Computed values

## SiBrCl3 adsorbed on Si-terminated ZrSi2(021) (axes c < a < b)
rev-vdW-DF2 results
r(Cl–Si) within the adsorbate: 2.04 angstrom
r(Si–Br) within the adsorbate: 2.21 angstrom

## electron-attachment-induced fragmentation of vapor-phase CrO2(OH) into CrO(OH)⁻ and neutral O
PBE0-D3(BJ)//ωB97X-D3(BJ) results
remark: not checked against measurements
0 K thermochemical threshold energy: 3.21 eV